First-principles data

r2SCAN+rVV10 run on La6Sn2BiSe3 (C2/m) finished: number of 4p electrons per selenium atom in filled states = 4.6, barycentre of the filled part of the Se 4p band referenced to the Fermi energy = -4.00 eV
DFT (r2SCAN) run on Ga₆LaY₂ (No. 191) finished: interband contribution to ε2 at 3 eV = 16, interband contribution to ε2 at 5 eV = 9.4
DFT (r2SCAN) run on CaOsSi (No. 129) finished: interband contribution to ε2 at 0.5 eV = 2.1, interband contribution to ε2 at 0.75 eV = 12, interband contribution to ε2 at 1 eV = 42, interband contribution to ε2 at 1.25 eV = 33, interband contribution to ε2 at 1.5 eV = 18, interband contribution to ε2 at 2 eV = 7.7
DFT (r2SCAN) run on Ba₂CaIn₃Pd₄ (No. 115) finished: number of 5p electrons per barium atom in filled states = 6.0, barycentre of the filled part of the Ba 5p band referenced to the Fermi energy = -13.88 eV, number of 4d electrons per palladium atom in filled states = 9.5, barycentre of the filled part of the Pd 4d band referenced to the Fermi energy = -2.91 eV, number of 5s electrons per indium atom in filled states = 1.4, barycentre of the filled part of the In 5s band referenced to the Fermi energy = -5.54 eV